| Formula | Symmetry | Theory | Result |
|---|---|---|---|
| AgKRb2O | P4/mmm, No. 123 | r²SCAN+rVV10 | effective mass of electrons in the (001) plane 0.34 m0; me*[001] 0.46 m0 |
| LuAgRb2F6 | I4/m, No. 87 | r2SCAN | effective mass of electrons in the (001) plane 0.54 m0; me*[001] 0.56 m0 |
| LiB2PO6 | C2/c | r2SCAN | me* (⊥ bc) 0.55 m0; conduction-band effective mass along b 0.57 m0; me*[001] 0.72 m0 |
| Cu2GeF8 | C2/m | r²SCAN+rVV10 | electron mass parallel to the a-axis 15 m0; conduction-band effective mass along b 30 m0 |
| PuLi3O4 | I4/mmm, No. 139 | r2SCAN | effective mass of electrons in the (001) plane 4.8 m0 |
| Pb3Se2S | Immm | r²SCAN+rVV10 | me*[001] 0.17 m0; electron mass parallel to the a-axis 0.17 m0; conduction-band effective mass along b 0.18 m0 |
| CrYTlCl6 | C2, No. 5 | r²SCAN+U+rVV10 | electron effective mass along an axis tilted 7 degrees from [101] 3.4 m0; conduction-band effective mass along b 16 m0 |
| Bi2KRbS4 | C2, No. 5 | r²SCAN+rVV10 | electron effective mass me* at 12° from a 0.30 m0; conduction-band effective mass along b 0.40 m0; electron mass 12° off the ab-plane normal 3.2 m0 |